We ran PET-OMat-S+D3(BJ) (machine-learned potential) on the (11-20) surface plane of MgZn3O4 (P3m1) (6.5 Å film) and found that its surface energy is 1.32 J/m2. When the (0001) surface plane of β-tin nitride (5.2 Å film) is calculated with DFT (PBEsol), the surface energy is 1.72 J/m2. When the (11-20) surface plane of CaZn2Sb2 (P-3m1) (4.5 Å film) is calculated with DFT (PBEsol) (remark: doubtful: it includes the strain energy of another functional's geometry), the surface energy is 0.57 J/m2. When the (110) surface plane of zinc-blende cadmium oxide (7.1 Å film) is calculated with DFT (PBE) (remark: doubtful: it includes the strain energy of another functional's geometry), the surface energy is 0.74 J/m2. Experiment gives CdO (Fm-3m) a mean surface energy of 0.5 J/m² (rough surface enthalpy from heat of dissolution of powder, heat of solution calorimetry).